Computed values

Crystal & Case & Functional & Remark & Result \\
\hline
bond-breaking step SiH(CH₃)₃* → Si(CH₃)₃* + H* on oxygen-precovered ruthenium (0001), 9.8 O nm⁻² & A = 1.02 nm² & r2SCAN+rVV10//rev-vdW-DF2 & the same calculation in rev-vdW-DF2 missed its lab check on clean surfaces' barriers; any barrier to entering the layer is left out & energy of the transition state relative to the gas-phase reactant -1.28 eV \\
Al(CH₃)₂Cl* → Al(CH₃)₂* + Cl* on Al/Rh-terminated RhAl(110) with 3.0 preadsorbed PF₃ per nm² & A = 1.01 nm² & RPBE//rev-vdW-DF2 & the saddle has no imaginary mode on a rigid slab & energy of the transition state relative to the gas-phase reactant 0.37 eV; energy of the transition state less that on the clean surface, both relative to the gas 0.79 eV \\